Calculated properties

[r2SCAN] D03 FeCo3: bulk modulus B = 204 GPa
[a search for surface states (r2SCAN)] Sc4C3 (space group I-43d): calculated total in-gap energy width of surface states = 0.58 eV